Simulation summary

Compound; System; Method; Remark; Result
hydroxylated α-cristobalite SiO2(101) with 4.9 single silanols per nm²; "reaction O-WF5* + H2 → O-WHF4* + HF (co-reactant's ligand exchange; following O-H* + WF6 → O-WF5* + HF; the grafted W is bonded to one O of the surface), 1.63 nm² cell"; r²SCAN+rVV10; this method missed its lab check on barriers; "activation barrier from the adsorbed state 1.69 eV; transition-state energy relative to the separated reactants 1.61 eV; reverse barrier from the adsorbed products 0.65 eV; overall kinetic barrier for reaction and desorption (largest cumulative climb between any state and a later one) 1.69 eV"
Si2N2O in non-crystalline form; reaction Si-N + CH3OH → Si-OCH3 + H-N of one molecule with one Si-N bond, at one 1.74 Å bond picked for a low product, with the attacked Si bonded to 1 O and 3 N, and the leaving N to 3 Si at angles of 115° and 121° to the bond; r²SCAN on r²SCAN+rVV10 geometries; "barely checked against measurements; a learned potential made the glass; other bonds change too; probably about 0.2 eV too low, to judge by coupled cluster on molecules; includes the molecule's move from another atom, where it may react more easily; the attacked bond doesn't fully break"; ETS − E(lowest state of the molecule beside the bond) 1.69 eV
2×1-reconstructed Si(001) with unrebonded SB steps, otherwise H-terminated; "reaction SiCl3* + H* → SiCl2* + HCl(g) (elimination from an adsorbed fragment; the group's Cl leaves with the other site's H) at two neighbouring atoms of a step's edge (Si-SiCl3 and Si-H), 4.73 nm² cell"; RPBE//r²SCAN+rVV10; "not checked against measurements; a lower path may exist"; activation barrier 2.98 eV
β-Si3N4(0001) surface with 6.0 NH2/nm² and 6.0 NH/nm²; "reaction N-InMe2* + N2H4 → N-InMe(NHNH2)* + CH4 (co-reactant's ligand exchange; following N-H* + InMe3 → N-InMe2* + CH4; the grafted In is bonded to one N and two NH2 of the surface), 1.50 nm² cell"; HSE06-D3(BJ)//r²SCAN+rVV10 with a ωB97M-V cluster correction; "r2SCAN+rVV10 missed its lab check on barriers; other bonds change too"; Ea (from the adsorbed state) 1.58 eV
bare Ge(100), with buckled dimers (p(2×2)); reaction SiH(NMe2)3 → SiH(NMe2)2* + NMe2* (dissociative adsorption), 1.28 nm² cell; rev-vdW-DF2//r²SCAN+rVV10; "r2SCAN+rVV10 missed its lab check on barriers; a higher saddle may lie on the way"; "activation barrier from the adsorbed state 0.97 eV; transition-state energy relative to the separated reactants -0.26 eV; reverse activation energy 0.69 eV; max(Ej − Ei) over all states i and later states j of the reaction path 0.97 eV"